First-principles data

Cd3SSeTe(10-10) (P63mc), 7.5 Å slab by r2SCAN meta-GGA -> electron affinity χ 4.10 eV
Bi3Sb3S2Te7 (P1), ultrathin sheet, number of layers: 2 by r²SCAN+D4 (remark: doubtful) -> electron affinity χ 4.17 eV
Mg3ZnO4 (P4/nmm), (100) surface, 7.5 Å film by r2SCAN meta-GGA -> electron affinity χ 2.93 eV
AuYbSb(10-10) (P63mc), 8.1 Å slab by r2SCAN meta-GGA (remark: 4f levels left out) -> electron affinity χ 4.17 eV
NbNaK2O4(100) (I-4), 5.7 Å slab by r2SCAN meta-GGA -> electron affinity χ 0.53 eV
corundum-type indium sesquioxide(0001), 7.3 Å slab by LAK -> electron affinity χ 4.37 eV; vs observed: In2O3 (Ia-3): electron affinity 4.3 eV
Sr3As2 (Immm), (010) surface, 11.9 Å film by sX-LDA -> electron affinity χ 2.86 eV
magnesium diiodide (R-3m), ultrathin sheet, 1-layer by r²SCAN+rVV10 -> electron affinity χ 2.49 eV
ThCsS2F(010) (P21/m), 8.4 Å slab by v2-sregTM -> electron affinity χ 2.19 eV
In2AlSe3 (P1), ultrathin sheet, 1-layer by r²SCAN+D3(BJ) -> electron affinity χ 3.79 eV
Sn3Nb2S6Se4 (Cm), ultrathin sheet, 1-layer by DFT-LDA (remark: doubtful) -> electron affinity χ 5.68 eV
Al4GaAs4Sb(100) (I-4m2), 4.1 Å slab by SCAN+rVV10 -> electron affinity χ 3.67 eV